Calculated properties

When GdSn22SbO48 in Cm is calculated with r²SCAN, the formation energy with respect to competing phases is 20 meV per atom.
We ran r²SCAN on monoclinic Ca6Sc15Th2HfO32 in Pm and found that its formation energy with respect to competing phases is 88 meV per atom.
When tetragonal Pd9Zn9Si2 in I4mm is calculated with r²SCAN, the formation energy with respect to competing phases is 29 meV per atom and the total density of states (TDOS) at EF is 0.28 per eV per atom.
We ran r²SCAN on orthorhombic W4BeB4 in Cmcm and found that its formation energy with respect to competing phases is 52 meV per atom.
When Tl2Mg10Cd4InAlSe16 in Pm is calculated with r²SCAN (remark: with spin-orbit coupling), the formation energy with respect to competing phases is 42 meV per atom.
We ran r²SCAN on AlNbO3 in P-62m and found that its formation energy with respect to competing phases is 27 meV per atom.
When WMoO6 in P21/m is calculated with r2SCAN+rVV10, the formation energy with respect to competing phases is 49 meV per atom.
We ran r²SCAN on hexagonal YZrRe3Os in P63mc and found that its formation energy with respect to competing phases is 12 meV per atom.
We ran r²SCAN on cubic Ba2ScSbO6 in Fm-3m and found that its formation energy with respect to competing phases is -126 meV per atom.
We ran r²SCAN on Mg2ZnN2 in I4/mmm and found that its formation energy with respect to competing phases is -17 meV per atom.
We ran r²SCAN on tetragonal BaLaScRuSiO3 in P4/nmm and found that its formation energy with respect to competing phases is -1 meV per atom and its total density of states (TDOS) at EF is 0.22 per eV per atom.
When KTlSn2O3 in P213 is calculated with r²SCAN (remark: with spin-orbit coupling), the formation energy with respect to competing phases is 111 meV per atom.
When orthorhombic CuReO4 (copper(I) perrhenate) in Cmcm is calculated with r²SCAN, the formation energy with respect to competing phases is 13 meV per atom.
We ran r²SCAN on monoclinic Cd2Al2O5 in Cc and found that its formation energy with respect to competing phases is 62 meV per atom.
When tetragonal Ba2CaZrH2O4 in P4/mbm is calculated with r²SCAN, the formation energy with respect to competing phases is 43 meV per atom.
When triclinic AgSc15O16(SeO3)8 in P1 is calculated with r²SCAN, the formation energy with respect to competing phases is 27 meV per atom and the E_coh is 5.66 eV atom⁻¹.
We ran r²SCAN on orthorhombic RbY4Ge5 in Cmcm and found that its formation energy with respect to competing phases is 39 meV per atom and its total density of states (TDOS) at EF is 0.50 per eV per atom.
We ran r²SCAN on Zr4Hg4C3 in P-3m1 and found that its formation energy with respect to competing phases is 13 meV per atom and its total density of states (TDOS) at EF is 0.33 per eV per atom.
When Zr10Pb3B16 in P3m1 is calculated with r²SCAN, the formation energy with respect to competing phases is 31 meV per atom.
We ran r²SCAN on trigonal ordered Hg2TiTe1.5S0.5 in P-3m1 and found that its formation energy with respect to competing phases is 54 meV per atom, its E_coh is 2.67 eV atom⁻¹ and its total density of states (TDOS) at EF is 0.34 per eV per atom.
We ran r²SCAN on orthorhombic Na4GaVN4 in I222 and found that its formation energy with respect to competing phases is 7 meV per atom.
When monoclinic Ag11V12O36 in Cm is calculated with r²SCAN, the formation energy with respect to competing phases is 9 meV per atom and the E_coh is 5.09 eV atom⁻¹.
We ran r2SCAN+D4 on LaSiC6 in P6/mmm and found that its formation energy with respect to competing phases is 19 meV per atom and its total density of states (TDOS) at EF is 0.24 per eV per atom.
We ran r2SCAN+rVV10 on Zn3PbSn2P6 in Fdd2 (remark: with spin-orbit coupling) and found that its formation energy with respect to competing phases is 64 meV per atom.